* Zr3S3Se2Te (Cm), 2D slab, 2-layer slab: TASK (remark: doubtful) electron affinity 4.77 eV
* CsHgTlCl6 (P312), (11-20) surface, 3.4 Å film: PBEsol electron affinity 4.31 eV
* CaZnO2 (Pnma), (001) face, 5.3 Å slab: r2SCAN+D3(BJ)-ATM electron affinity 2.97 eV
* Hg5Se2Te3 (I-4m2), (100) face, 6.8 Å slab: PBEsol electron affinity 4.49 eV
* FrAuI2Cl (I4/mmm), (100) face, 4.1 Å slab: PBEsol electron affinity 4.88 eV
* LiMgCl2Br (P21/m), (100) face, 12.5 Å slab: HISS+SOC electron affinity 2.00 eV
* PbSe2 (I4/mcm), (100) face, 6.4 Å slab: HSE06 electron affinity 4.84 eV
* Ca2CdI6 (P-31m), sheet, 1 layer: TASK electron affinity 3.04 eV